Simulation summary

N2H7ScF4 in C2 / r²SCAN+rVV10 / valence-band separation Ev1 − Ev2: 0.90 eV
InTaP2O8 in C2/m / DFT (r2SCAN) / valence-band separation Ev1 − Ev2: 0.98 eV
C22H4F8O2 in P-1 / r²SCAN+rVV10 / valence-band separation Ev1 − Ev2: 0.06 eV
ZnLiNaP2O7 in C2221 / DFT (r2SCAN) / valence-band separation Ev1 − Ev2: 0.01 eV